First-principles data

1. SnO2 in Ama2: MN15-L calculated band gap 2.68 eV [measured: SnO2 (rutile, P42/mnm): band gap 3.7 eV (0 K)]
2. NiRh5 in P4/mmm, no. 123, +1% [001] uniaxial strain: AM05 DOS within ~0.2 eV of E_F 1.464 states/eV per atom, energy relative to the unstrained structure 1.098 meV/atom, uniaxial tensile stress (negative in compression) 2.645 GPa